{"formula": "MgCr2V2Se8", "sg": "Imm2", "xc": "r²SCAN", "absorption length at 30.4 nm (TDDFT) [nm]": 132.5, "absorption length at 58.4 nm (TDDFT) [nm]": 17.4, "30.4 nm reflectivity calculated with time-dependent DFT [%]": 0.09, "58.4 nm reflectivity calculated with time-dependent DFT [%]": 9.8}
{"formula": "MnY4S7", "sg": "Cm, no. 8", "xc": "r²SCAN", "absorption length at 30.4 nm (TDDFT) [nm]": 25.6, "absorption length at 58.4 nm (TDDFT) [nm]": 21.4, "30.4 nm reflectivity calculated with time-dependent DFT [%]": 1.23, "58.4 nm reflectivity calculated with time-dependent DFT [%]": 6.8}
{"formula": "Cu2MnS3", "sg": "Fdd2", "xc": "r²SCAN", "absorption length at 30.4 nm (TDDFT) [nm]": 46.1, "absorption length at 58.4 nm (TDDFT) [nm]": 12.8, "30.4 nm reflectivity calculated with time-dependent DFT [%]": 0.27, "58.4 nm reflectivity calculated with time-dependent DFT [%]": 10.2}
{"formula": "ordered Ge0.125Si0.875", "sg": "P-43m, no. 215", "xc": "r²SCAN", "absorption length at 30.4 nm (TDDFT) [nm]": 169.4, "absorption length at 58.4 nm (TDDFT) [nm]": 92.9, "30.4 nm reflectivity calculated with time-dependent DFT [%]": 0.15, "58.4 nm reflectivity calculated with time-dependent DFT [%]": 5.2}
{"formula": "Cr4MgS8", "sg": "F-43m, no. 216", "xc": "r²SCAN", "absorption length at 30.4 nm (TDDFT) [nm]": 127.0, "absorption length at 58.4 nm (TDDFT) [nm]": 12.2, "30.4 nm reflectivity calculated with time-dependent DFT [%]": 0.16, "58.4 nm reflectivity calculated with time-dependent DFT [%]": 16.4}
{"formula": "NiSi3P4", "sg": "I-42m, no. 121", "xc": "r²SCAN", "absorption length at 30.4 nm (TDDFT) [nm]": 117.5, "absorption length at 58.4 nm (TDDFT) [nm]": 24.9, "30.4 nm reflectivity calculated with time-dependent DFT [%]": 0.26, "58.4 nm reflectivity calculated with time-dependent DFT [%]": 12.6, "ratio of the absorption depth at 30.4 nm to that at 58.4 nm": 4.7}
{"formula": "Ca3RuO6", "sg": "R-3", "xc": "r²SCAN", "absorption length at 30.4 nm (TDDFT) [nm]": 13.4, "absorption length at 58.4 nm (TDDFT) [nm]": 10.7, "30.4 nm reflectivity calculated with time-dependent DFT [%]": 2.82, "58.4 nm reflectivity calculated with time-dependent DFT [%]": 4.37}
{"formula": "Sn6TlAu12", "sg": "R-3, no. 148", "xc": "r²SCAN", "absorption length at 30.4 nm (TDDFT) [nm]": 10.9, "absorption length at 58.4 nm (TDDFT) [nm]": 11.8, "30.4 nm reflectivity calculated with time-dependent DFT [%]": 1.34, "58.4 nm reflectivity calculated with time-dependent DFT [%]": 4.4, "ratio of the absorption depth at 30.4 nm to that at 58.4 nm": 0.93}
{"formula": "Cu2PbSiS4", "sg": "P3221, no. 154", "xc": "r²SCAN", "absorption length at 30.4 nm (TDDFT) [nm]": 36.7, "absorption length at 58.4 nm (TDDFT) [nm]": 13.6, "30.4 nm reflectivity calculated with time-dependent DFT [%]": 0.25, "58.4 nm reflectivity calculated with time-dependent DFT [%]": 8.3}
{"formula": "Ru2Sc7Te2", "sg": "Imm2, no. 44", "xc": "r²SCAN", "absorption length at 30.4 nm (TDDFT) [nm]": 8.9, "absorption length at 58.4 nm (TDDFT) [nm]": 32.6, "30.4 nm reflectivity calculated with time-dependent DFT [%]": 2.38, "58.4 nm reflectivity calculated with time-dependent DFT [%]": 1.89}
{"formula": "V2NbP", "sg": "Cmcm, no. 63", "xc": "r²SCAN", "absorption length at 30.4 nm (TDDFT) [nm]": 11.7, "absorption length at 58.4 nm (TDDFT) [nm]": 10.1, "30.4 nm reflectivity calculated with time-dependent DFT [%]": 1.12, "58.4 nm reflectivity calculated with time-dependent DFT [%]": 32.4}